| formula | symmetry | case | method | calculated band gap [eV] |
|---|---|---|---|---|
| silver(III) oxide | Fdd2 | uniaxially strained by +2.4% along [001] | GLLB-SC | 1.3 |